We ran r2SCAN+rVV10 on the band of the antisymmetric N-C stretch of CH3 bonded to N (one mode per cell) at the reacting site after the step SiMe3(NMe2) → SiMe3* + NMe2* on bare α-Al2O3(0001) (1.4 nm² cell) (remark: such values missed their lab check in r2SCAN+rVV10; other bonds also changed, which the equation doesn't show; the product may have lower forms) and found that its harmonic wavenumber is 1176 cm-1 and its harmonic wavenumber with D in place of H is 1173 cm-1. When the reaction Ir(MeCp)(chd)* → Ir(MeCp)* + chd* on Ir(111) precovered with 5.6 CO per nm² (1.61 nm² cell, chd: 1,3-cyclohexadiene) is calculated with harmonic transition-state theory on optB88-vdW//rev-vdW-DF2 (remark: the same calculation in rev-vdW-DF2 missed its lab check on clean surfaces' barriers; any barrier to entering the layer is left out; DFT didn't follow the whole path; may be too fast, as any rise to the separated fragments isn't counted), the log10 of the reaction probability per collision from the gas (300 °C, if the layer doesn't block it) is -1.9. We ran ωB97X-D3(BJ) on the protonolysis reaction TaHCl4(g) + H2(g) → TaH2Cl3(g) + HCl(g) and found that its reaction entropy at 298 K and 1 bar is 27.1 J/(mol K) and its zero-point contribution to the reaction enthalpy is 7.3 kJ/mol. We ran HISS on the N interstitial in monoclinic ZrO2 (net spin 1 μB at charge 0 and 0 μB at charge -1, in a metastable form at charge 0) (remark: one charge is never the lowest (negative U); such values missed their lab check) and found that its vertical emission energy if radiative (electron capture at charge 0) is 1.40 eV and its vertical photoionization energy (electron release from charge -1) is 4.71 eV. We ran PBEsol on r2SCAN geometries on La migration by the vacancy mechanism in IrAl (Pm-3m) (on Ir's site, paired with a vacancy of Ir) (remark: the same calculation in r2SCAN missed its lab check; may not be converged with the cell's size; an upper bound) and found that its activation energy of diffusion at a fixed vacancy concentration is 3.12 eV. When an O atom (bonded to 3 Al at 1.80 to 1.86 Å; 4.1 Å from the defect's centre; 2.8 Å into the amorphous Al2O3 from the interface) at interstitial H (charge -1; 0.1 Å into the amorphous HfO2 from the interface) in a stack of a-HfO2/a-Al2O3 stack is calculated with PBEsol ΔSCF on HSE06 geometries (remark: atoms' shifts narrowly missed their lab check; one small model of the interface; includes a wider rearrangement of the stack), the core-level O 1s binding-energy shift (relative to the mean line inside the amorphous Al2O3 without the defect) is -0.30 eV, the initial-state part of the O 1s shift (relative to the mean line inside the amorphous Al2O3 without the defect) is -0.40 eV and the final-state (screening) part of the O 1s shift (relative to the mean line inside the amorphous Al2O3 without the defect) is 0.10 eV. We ran HSE06 hybrid DFT on Nb on Hf's site next to interstitial O in monoclinic HfO2 (P21/c) (charge -2, spin 1/2, about C1 symmetry, nucleus: Nb with 8 O at 2.03 to 2.37 Å, part of the defect and with the most spin) (remark: transition-metal guests' couplings missed their lab check; much of the isotropic part may be the PAW potential's error; the PAW potential put a test molecule's isotropic part far off; the orbital term is left out, and may be large) and found that its isotropic ⁹³Nb hyperfine coupling a is -251 MHz. When a substitutional Sr impurity in diamond-cubic Ge (Fd-3m, no. 227) (charge -2, Sr relaxed off the site, like an interstitial beside a vacancy, no free-carrier scattering, 1e20 defects/cm³) is calculated with r2SCAN + T-matrix and Boltzmann transport (remark: this method missed its lab check on dopants that give free carriers; rough, as an atom is too loosely held to be harmonic), the mean phonon-defect scattering rate from the force-constant change alone (0.5 THz) is 0.39 ns⁻¹, the mean phonon-defect scattering rate from the force-constant change alone (1 THz) is 110 ns⁻¹, the mean phonon-defect scattering rate from the force-constant change alone (1.5 THz) is 64 ns⁻¹, the mean phonon-defect scattering rate from the force-constant change alone (2 THz) is 140 ns⁻¹, the mean phonon-defect scattering rate from the force-constant change alone (3 THz) is 110 ns⁻¹ and the mean phonon-defect scattering rate from the force-constant change alone (4 THz) is 59 ns⁻¹. We ran r2SCAN with semicore states on an O atom (bonded to 3 Ga at 1.83 to 2.00 Å) in indium gallium oxide (amorphous, 1 In per 5 Ga) (defect-free, quenched sample 3) (remark: such values missed their lab check; a learned potential made the glass) and found that its quadrupole coupling C_Q of ¹⁷O is 4.26 MHz. We ran DD-RSH-CAM on W on Sn's site in Zn2SnO4 (P4122) (remark: spin-orbit coupling matters here, and is left out; less sure for a partly filled d or f shell; the host's gap may be too wide) and found that its transition level above valence band (+2/+1) is 3.58 eV and its transition level below conduction band (+2/+1) is 1.20 eV. We ran HISS on V_O near the m-ZrO2(001)/a-SiO2 interface (3.5 Å into the amorphous SiO2 from interface 2, at a site bonded to 2 Si) (remark: one site in one model; a metastable level in HSE06; a nearby site is lower; a lower state of another sort isn't counted; includes a wider rearrangement of the stack; the same calculation in HSE06 missed its lab check) and found that its transition level above valence band of monoclinic ZrO2 (+2/+1) is 3.69 eV. We ran GGA-PBEsol on the band of the rock of NH2 bonded to Si (mixed with the Si-N stretch of NH2 bonded to Si; motion of the slab's own bonds; the lower in wavenumber of 2 such; one mode per cell) at the reacting site after the step N-H* + HfBr4 → N-HfBr3* + HBr on β-Si3N4(0001) with 6.0 NH2 and 6.0 NH per nm² (1.5 nm² cell) (remark: not checked against measurements; the product may have lower forms; less sure, as it couples to atoms that were held) and found that its infrared intensity (per cell, field normal to the surface) is 4.2 km/mol. When an ordered monolayer of the alkyne C6H10 (R-C≡CH → RCC* + ½ H2, R = butyl) on unmodified aluminum (111) (4.84 molecules per nm², 1 per cell) is calculated with rev-vdW-DF2 (remark: this kind of calculation missed its lab check; such changes were mostly too negative; a thicker slab binds a little more weakly), the change in work function on coating is -1.39 eV. When an Ag atom occupying a Si lattice site in low quartz (SiO2) (net spin 2 μB at charge +1 and 1 μB at charge 0) is calculated with DD-r2SCAN (remark: the same atoms are lower as another defect; a real capture probably passes through an excited state; the carrier changes its orbital on the way; such barriers missed their lab check, and real ones can be far lower), the Marcus capture barrier (hole capture at charge 0) is 0.44 eV. When the gas-phase dissociation PH2(hmds) → PH(hmds) + H (hmds: bis(trimethylsilyl)amido) is calculated with ωB97M-V//ωB97X-D3(BJ) (remark: not checked against measurements), the bond dissociation energy at 0 K is 3.18 eV. When the reaction NH3* → NH2* + H* on Ru(0001) precovered with 2.9 PF3 per nm² (1.02 nm² cell) is calculated with harmonic transition-state theory on RPBE//rev-vdW-DF2 (remark: any barrier to entering the layer is left out), the log10 of the reaction probability per collision from the gas (300 °C, if the layer doesn't block it) is -8.1.